gas-phase dissociative electron attachment e⁻ + SnMe3F → SnMe2F + CH3⁻ by B2GP-PLYP-D3(BJ)//ωB97X-D3(BJ) (remark: not checked against measurements) → thermochemical threshold Eth(0 K) 2.95 eV
the gas-phase dissociative electron attachment e⁻ + CHClBrI → CClBrI + H⁻ by PBE0-D3(BJ)//ωB97X-D3(BJ) (remark: not checked against measurements) → thermochemical threshold Eth(0 K) 3.15 eV
gas-phase dissociative electron attachment e⁻ + Ni(OMe) → Ni + OCH3⁻ by CCSD(T)//ωB97X-D3(BJ) (remark: not checked against measurements; spin-contaminated) → thermochemical threshold Eth(0 K) 1.34 eV
the gas-phase dissociative electron attachment e⁻ + GeMe3(NEt2) → GeMe3⁻ + NEt2 by r2SCAN-D4//ωB97X-D3(BJ) (remark: not checked against measurements) → thermochemical threshold Eth(0 K) 1.74 eV
the gas-phase ion-pair formation e⁻ + SiMe2(OMe) → SiMe(OMe)⁺ + CH3⁻ + e⁻ by PBE0-D3(BJ)//ωB97X-D3(BJ) (remark: not checked against measurements) → thermochemical threshold Eth(0 K) 10.17 eV
dissociative attachment process e + CHFI2 → I + CHFI⁻ in the gas phase by r2SCAN-D4//ωB97X-D3(BJ) (remark: not checked against measurements) → thermochemical threshold Eth(0 K) 0.53 eV
gas-phase dissociative electron attachment e⁻ + MoMe(CO) → Mo(CO)⁻ + CH3 by r2SCAN-D4//ωB97X-D3(BJ) (remark: not checked against measurements; a ground state's spin is unsure) → thermochemical threshold Eth(0 K) 1.65 eV
the gas-phase dissociative ionization e⁻ + SnH3(OH) → SnH3⁺ + OH + 2 e⁻ by CCSD(T)//ωB97X-D3(BJ) (remark: not checked against measurements) → thermochemical threshold Eth(0 K) 11.51 eV
dissociative attachment process e + TiCl3I → Cl + TiCl2I⁻ in the gas phase by B2GP-PLYP-D3(BJ)//ωB97X-D3(BJ) (remark: not checked against measurements) → thermochemical threshold Eth(0 K) 1.92 eV
the gas-phase dissociative electron attachment e⁻ + SnH3(SMe) → SnH2(SMe) + H⁻ by r2SCAN-D4//ωB97X-D3(BJ) (remark: not checked against measurements) → thermochemical threshold Eth(0 K) 2.25 eV
reaction CoI3(g) + e⁻ → CoI2(g) + I⁻(g) by r2SCAN-D4//ωB97X-D3(BJ) (remark: not checked against measurements) → thermochemical threshold Eth(0 K) -1.42 eV
the gas-phase dissociative electron attachment e⁻ + WCp2H → WCp2⁻ + H by PBE0-D3(BJ)//ωB97X-D3(BJ) (remark: not checked against measurements) → thermochemical threshold Eth(0 K) 2.64 eV